DFT-r2SCAN gives Ca3GeN3 in R-3, No. 148 an effective mass of electrons of 0.87 m_0.
DFT-r2SCAN predicts that CuInSn in C2/m, No. 12 has a ħω_p (intraband, unscreened) of 6.75 eV, a smallest eigenvalue of the unscreened plasma frequency tensor of 6.15 eV, an energy of the lowest plasmon mode of 12.53 eV, a plasmonic figure of merit −ε′/ε″ at 633 nm of 1.3, an opaque-surface solar absorptance α_sol of 19 % and a visible light transmittance of a 10 nm film of 15 %.
DFT-r2SCAN gives MoAl12 in Im-3, No. 204 (remark: metallic, and in good metals electrons carry most of the heat) an electronic thermal conductivity from the Wiedemann–Franz law at 300 K of 33 W/(m·K), a ratio of bulk modulus to shear modulus of 1.49, a longitudinal sound velocity of 7.47 km s⁻¹, a transverse acoustic velocity of 4.45 km s⁻¹, a mean sound velocity v_m of 4.92 km s⁻¹, a Debye temperature of 576 K and a theoretical minimum κ_L of 1.4 W/(m·K).
DFT-r2SCAN gives Ca2TaPt3Si4 in P-4m2, No. 115 an atomic volume of 17.9 Å³/atom.